Simulation summary

VMn₂Ga₅ in #139 / r2SCAN + SOC / spin-only magnetisation 0.44 T
MnCr2Te4 in Fd-3m / r2SCAN + SOC / spin-only magnetisation 0.68 T
NbMn2Al5 in I4/mmm / r2SCAN + SOC / spin-only magnetisation 0.48 T
AlCr₄S₈ in #216 / r2SCAN + SOC / spin-only magnetisation 0.53 T
Sc4MnZn3 in P4/mmm / r2SCAN + SOC / spin-only magnetisation 0.22 T
FeCoZn in #107 / r2SCAN + SOC / spin-only magnetisation 1.46 T
FeCo₃Al₂ in #123 / r2SCAN + SOC / spin-only magnetisation 0.89 T
MnFe₇ in #229 / r2SCAN + SOC / spin-only magnetisation 2.66 T
La2MnGa6 in Fm-3m / r2SCAN + SOC / spin-only magnetisation 0.17 T
V6NiGe in Pm-3 / r2SCAN + SOC / spin-only magnetisation 0.35 T
YTiCo₄ in #216 / r2SCAN + SOC / spin-only magnetisation 0.49 T
BaEuI2F2 in P4mm / r2SCAN + SOC / spin-only magnetisation 0.51 T
MnCo₃Ga₄ in #123 / r2SCAN + SOC / spin-only magnetisation 0.26 T
Mg₃CoNi₂ in #227 / r2SCAN + SOC / spin-only magnetisation 0.32 T
Sc₂CrCo₃ in #194 / r2SCAN + SOC / spin-only magnetisation 0.46 T
LaCo in #166 / r2SCAN + SOC / spin-only magnetisation 0.46 T
CrMnNi₂ in #119 / r2SCAN + SOC / spin-only magnetisation 0.25 T
CoPd6Cu in Fm-3m / r2SCAN + SOC / spin-only magnetisation 0.37 T
Mn6Si5 in Ibam / r2SCAN + SOC / spin-only magnetisation 1.29 T
Co₂NbIn in #225 / r2SCAN + SOC / spin-only magnetisation 0.40 T
Gd2Cu(SO4)2(TeO3)2 in P-1 / r2SCAN + SOC / spin-only magnetisation 0.61 T
AlCr₂Se₄ in #227 / r2SCAN + SOC / spin-only magnetisation 0.54 T
Co₃Zn₂ in #166 / r2SCAN + SOC / spin-only magnetisation 0.32 T
CoNiIrGa in #216 / r2SCAN + SOC / spin-only magnetisation 0.60 T
YNi4Rh in F-43m / r2SCAN + SOC / spin-only magnetisation 0.39 T
FeNi₇ in #225 / r2SCAN + SOC / spin-only magnetisation 1.09 T
MnInCr₄Se₈ in #216 / r2SCAN + SOC / spin-only magnetisation 0.66 T
TiFeGe in #62 / r2SCAN + SOC / spin-only magnetisation 0.55 T
Co₇Ga in #225 / r2SCAN + SOC / spin-only magnetisation 1.54 T
CoFePaO6 in P42nm / r2SCAN + SOC / spin-only magnetisation 0.68 T
CoNi₂ in #15 / r2SCAN + SOC / spin-only magnetisation 1.21 T
KTP-type KVO(PO₄) / r2SCAN + SOC / spin-only magnetisation 0.11 T